First-principles data

BaPt₃ (R3̄m) by DFT (PBEsol) (remark: without LO-TO splitting) => highest Γ-point phonon frequency 169 1/cm
Ge₃Se₄O₂ (P1), +1.2% (010) biaxial strain by DFT (r2SCAN) => longest center-to-vertex distance in the Ge coordination polyhedron 1.787 Å, strain perpendicular to the (010) plane -0.870 %
Ba2ZnF6 (P-3m1) by hybrid DFT (HSE06) => V/N 14.7 Å^3/atom
NaLiMgS2 (P3m1) by ωB97X => theoretical band gap 8.86 eV